First-principles data

We ran MACE-MPA-0 (machine-learned potential) on Fe4Co3 [I4/mmm] and found that its arithmetic mean of the Voigt and Reuss shear moduli is 107.0 GPa, its VRH Young's modulus is 274.7 GPa, its elastic stiffness c11 is 311.9 GPa, its elastic stiffness c12 is 161.8 GPa, its elastic stiffness c13 is 166.4 GPa and its elastic stiffness c33 is 289.3 GPa. We ran r2SCAN on the (0001) surface of Fe3In [P63/mmc] (8.4 Å film) and found that its γ_surf is 1.6 J m-2. We ran PBEsol on GaIn7GeP7 [P1] (middle dopant–dopant configuration) and found that its calculated ε(lowest unoccupied) − ε(highest occupied) is 0.000 eV. When an AlAu2(110) slab [Cmc2_1] (9.6 Å thick) is calculated with HSE06 (remark: doubtful: it includes the strain energy of another functional's geometry), the γ_surf is 1.0 J m-2. We ran HSE06+D3 on a sheet of Bi2Se2Te [R3m] (2 layers) and found that its average nearest-neighbor distance ⟨dNN⟩ is 2.961 Å, its geometric thickness (center to center of the outermost atoms) is 17.12 Å and its mean interlayer distance is 10.06 Å. When an AlRbPH(11-20) slab [P6_3mc] (5.9 Å thick) is calculated with HSE03, the electron affinity χ is 2.2 eV. We ran HSE06 on a TaInBaO5(110) slab [C2/c] (11.0 Å thick) and found that its ionization potential is 6.2 eV. We ran r2SCAN on AlAg6 [I4/mmm] and found that its a-axis lattice constant is 2.942 Å, its lattice parameter c is 27.41 Å, its D_calc is 9.435 g cm⁻³, its average nearest-neighbor distance ⟨dNN⟩ is 2.828 Å and its shortest nearest-neighbor distance is 2.755 Å. When Ni substituting for Pd (next to 4 Hf and 8 Pd) in HfPd6Al [P4/mmm] (1 in 24) is calculated with PBEsol, the substitutional energy is 0.6 eV. When Sn3TeSe8 [R-3m] is calculated with TM, the electronic DOS in a window of about ±0.4 eV centered on the Fermi energy is 0.137 states/eV per atom. We ran SevenNet-0 (machine-learned potential) on Ti3MoCo2Ge3 [Amm2] and found that its cell volume per atom is 15 Å³ per atom. We ran HSE06 on an Al8CuRh2(010) slab [C2/m] (13.6 Å thick) and found that its electronic DOS in a window of about ±0.2 eV centered on the Fermi energy is 0.222 states/eV per atom.